When the aqueous cleavage of the Si-O bond of Si(C(CH3)3)(CH3)2-OSiH3 (a cluster model of a silylated oxide or low-k film) by HF2⁻ (3 further explicit waters, etchant at 1 mol/L, direct path with no adduct) is calculated with ωB97M-V/C-PCM//B3LYP-D4 (remark: this method missed its lab check), the reactant-complex free energy at 25 °C, referenced to the free reactants is 33.7 kJ/mol, the transition-state free energy relative to infinitely separated reactants at 25 °C (Si–F bond forms as Si–O bond breaks, with H transfer) is 113.2 kJ/mol and the Gibbs free energy change from the separated reactants to the product complex at 25 °C is 39.6 kJ/mol.
When aqueous Si-O scission with H<sub>3</sub>PO<sub>4</sub> as the etching species (Si(OSiH<sub>3</sub>)(OH)<sub>2</sub>-OSiH<sub>3</sub> cluster for SiO<sub>2</sub>) (6 additional explicit H₂O, etchant at 1 mol L⁻¹, associative reaction path) is calculated with ωB97M-V/SMD//B3LYP-D4 (remark: this method missed its lab check), the reactant-complex free energy at 25 °C, referenced to the free reactants is 22.0 kJ/mol, the first transition-state free energy referenced to the reactants at infinite separation (silicon–oxygen bond formation, 25 °C) is 67.3 kJ/mol, the ΔG(INT1, adduct) at 25 °C relative to separated reactants is 57.0 kJ/mol, the Gibbs energy ΔG of transition state 2 (transfer of hydrogen) relative to the infinitely separated reactants at 25 °C is 67.0 kJ/mol, the Gibbs free energy change from the separated reactants to the second intermediate, an adduct, at 25 °C is 62.5 kJ/mol and the ΔG‡ for Si-O bond cleavage via TS3 measured from the separated reactants at 25 °C is 71.6 kJ/mol.